First-principles data

amorphous Si₃N₄ with 4.3×10¹⁴ cm⁻² NH₂ and 4.3×10¹⁴ cm⁻² NH, reaction [C5H7O2]* + HfCpCl3 → Cl* + [C5H7O2]Hf(C5H5)Cl2 (HfCpCl3 = trichloro(cyclopentadienyl)hafnium) at a full inhibitor layer of acetylacetone (enol) (bound by Hacac + NH2* → C5H7O2* + NH3; 3.4 per nm²), 10 Pa gas pressure, 1.16 nm² cell | transition-state theory on rev-vdW-DF2//r2SCAN+rVV10 (remark: not checked against measurements; from a constrained structure, not a true saddle; its edge-sharing tetrahedra may be unusually reactive; one patch of a glass that a learned potential made; the final products' energy is unknown; the slab has a lower form; with estimated vibrations) | log10 of the site-normalized net reaction rate in s⁻¹ at 150 °C, with competing channels neglected -44.3 | log10 of the site-normalized net reaction rate in s⁻¹ at 250 °C, with competing channels neglected -36.5 | log10 of the site-normalized net reaction rate in s⁻¹ at 350 °C, with competing channels neglected -31.3
amorphous SiO₂ surface with an OH density of 4.1 nm⁻², reaction O-[C2H6ClSi]* + Hf(NMe2)4 → O-Hf(NMe2)3* + [C2H6ClSi]NMe2 (Hf(NMe2)4 = tetrakis(dimethylamido)hafnium) at a full inhibitor layer of dichlorodimethylsilane (bound by SiMe2Cl2 + H* → SiC2H6Cl* + HCl; 2.8 per nm²), less one molecule per cell,, 10 Pa gas pressure, 1.45 nm² cell | transition-state theory on optB88-vdW//r2SCAN+rVV10 (remark: not checked against measurements; from a constrained structure, not a true saddle; one patch of a glass that a learned potential made; the slab has a lower form; the true top may be higher; with estimated vibrations) | log10 of the site-normalized net reaction rate in s⁻¹ at 150 °C, with competing channels neglected -4.4 | log10 of the site-normalized net reaction rate in s⁻¹ at 250 °C, with competing channels neglected -4.6 | log10 of the site-normalized net reaction rate in s⁻¹ at 350 °C, with competing channels neglected -4.7
clean Ru(0001), reaction Hf(NMe2)4 → C8H23HfN4* + H* (by C-H scission; Hf(NMe2)4 = tetrakis(dimethylamido)hafnium) at a full inhibitor layer of N,N-dimethylaniline (bound by PhNMe2 → C8H10N* + ½ H2; 1.9 per nm²), 10 Pa gas pressure, 1.57 nm² cell | transition-state theory on r2SCAN+rVV10 (remark: not checked against measurements; assumes that the H is carried off; the inhibitors move aside, over an unknown barrier; with estimated vibrations) | log10 of the site-normalized net reaction rate in s⁻¹ at 150 °C, with competing channels neglected -11.4 | log10 of the site-normalized net reaction rate in s⁻¹ at 250 °C, with competing channels neglected -10.5 | log10 of the site-normalized net reaction rate in s⁻¹ at 350 °C, with competing channels neglected -9.9
amorphous Al2O3 with 7.2 OH per nm², reaction OH* + EtOH → OEt* + H2O (EtOH = ethanol), 1.11 nm² cell, gas at 10 Pa | transition-state theory on r2SCAN+rVV10 (remark: this method missed its lab check on sticking probabilities; one patch of a glass that a learned potential made; the slab has a lower form) | log10 of the site-normalized net reaction rate in s⁻¹ at 150 °C, with competing channels neglected 2.2 | log10 of the site-normalized net reaction rate in s⁻¹ at 250 °C, with competing channels neglected 1.9 | log10 of the site-normalized net reaction rate in s⁻¹ at 350 °C, with competing channels neglected 1.6 | log10 of the site-normalized net reaction rate in s⁻¹ at 450 °C, with competing channels neglected 1.4